Calculated properties

Q: What does r2SCAN give for MnFe2Pd4Ni5 (space group Pmm2)?
A: The DOS within ~0.4 eV of EF is 0.550 states/eV per atom, the spin polarization P close to the Fermi level is -49.75 % and the maximum local spin moment is 3.773 μ_B.

Task: estimate the PBE result for a neutral v(C) center (site 1 of 2) in Si6C5Ge (space group P31m, trigonal) (supercell size: 36 atoms, reference: pure elements).
Answer: ΔEf 3.83 eV

Q: What does MACE-MPA-0 (machine-learned potential) give for TaNb3As2P2 (space group Pmm2)?
A: The Voigt–Reuss–Hill shear modulus is 106.2 GPa, the Young's modulus (Voigt–Reuss–Hill average) is 270.8 GPa and the Poisson's ratio from the Hill-averaged bulk and shear moduli is 0.275.

Task: estimate the GFN1-xTB (tight binding) result for Ge3Si (space group Cm, monoclinic).
Answer: atomic volume 23.7 A^3/atom

Task: estimate the PBE+U result for the (0001) surface of geikielite (MgTiO3) (space group R-3) (9.2 Å film) (remark: doubtful: it includes the strain energy of another functional's geometry).
Answer: specific surface energy 1.06 J/m2

Task: estimate the PBE result for a neutral v(Al) center in MgZnAl4O8 (space group F-43m, cubic) (supercell size: 28 atoms, reference: pure elements).
Answer: ΔEf 11.47 eV

Q: What does SevenNet-0 (machine-learned potential) give for a neutral v(N) center (next to 2 Al and 4 Sc) in ScAlN2 (space group Pmmm, orthorhombic) (in-plane biaxial strain of +1.6%, (100) orientation (pseudocubic {110}), 64-atom simulation cell, elemental phases as reference)?
A: The ΔEf is 2.73 eV.

Q: What does PET-OMat-S (machine-learned potential) give for the (001) facet of face-centered cubic palladium (9.8 Å thick film)?
A: The specific surface energy is 1.48 J/m2.
In experiments on Pd (fcc, Fm-3m), the mean surface energy is 2.1 J/m².

Q: What does RPBE give for Cd3CoS4 (space group Amm2, orthorhombic) (remark: doubtful: it includes the strain energy of another functional's geometry)?
A: The formation energy from the elements is -0.47 eV/atom.

Task: estimate the PBE result for a (11-20) thin film of titanium (thickness: approx. 7 Å).
Answer: vacuum work function 3.21 eV

Task: estimate the HSE06@PBE result for the (11-20) facet of HfSiC2 (space group R3m, rhombohedral) (6.6 Å thick film).
Answer: calculated lowest direct bandgap 1.708 eV

Task: estimate the PBE+D3(BJ) result for Nb2W2S6TeSe (space group Pm, monoclinic).
Answer: enthalpy of mixing ΔH_mix from the Pmm2 end members NbWS3Te and NbWS3Se 1.557 meV/atom